| Crystal | Space group | System | Method | Remark | Result |
|---|---|---|---|---|---|
| SnPt3La | P4mm | - | HSE12s | - | average DOS within approximately ±0.4 eV of the Fermi level 0.352 states/eV per atom |
| PdCa2 | P-62m | (10-10) facet, 6.8 Å film | r²SCAN | - | electron affinity 2.68 eV |
| Cu2Sb-type MnAlGe | P4/nmm | Li substituting for Al, 1 in 8 | PET-OMat-S (machine-learned potential) | - | substitution energy E_sub 0.03 eV |
| HfPt2S3Se3 | P3m1 | Br substituting for S (site 1 of 3), 1 in 12 | LDA | doubtful | total magnetization of the cell 0.490 μ_B; highest spin magnetic moment among all atomic sites 0.074 μ_B |
| CoAu5In4 | Cm | (010) surface, 4.4 Å film | r²SCAN | - | work function 4.45 eV |
| YMg5 | P4/mmm | (1 0 1) facet, 10.0 Å film | HISS | - | work function 3.64 eV |
| Al4Ga4As7Sb | Cm | indium at the aluminum position (site 4 of 4), 1 in 8 | AM05 | doubtful: it includes the strain energy of another functional's geometry | substitution energy E_sub 0.46 eV |
| VKRb2OF5 | I4mm | - | GGA-PBEsol | - | cell parameter a 6.242 Å; cell parameter along the c axis 8.762 Å |
| NiPo | P63/mmc | (10-10) surface, 3.6 Å film | r²SCAN | - | nearest-neighbor distance averaged over all atoms 2.685 Å; z_max − z_min of the slab's atomic positions 2.108 Å; minimum nearest-neighbour distance 2.677 Å |
| K2NaRhH6 | P-3m1 | neutral H vacancy, 30-atom cell, from the pure elements | HSE | doubtful: it includes the strain energy of another functional's geometry | defect formation energy 1.36 eV |
| AlIn2Sc2N5 | R-3m | titanium at the scandium position, 1 in 8 | LDA | doubtful | total magnetization of the cell 0.103 μ_B; highest spin magnetic moment among all atomic sites 0.058 μ_B |
| AlTi3O | Cmcm | neutral aluminum vacancy, 30-atom cell | AM05 | doubtful: the average over energy may be far from the value at the Fermi level itself, and can even change the other way | average DOS within approximately ±0.4 eV of the Fermi level 0.702 states/eV per atom |